r2SCAN predicts that Nb4VN5 [I4/m] has a magnetization M of 0.1 Bohr magnetons per atom.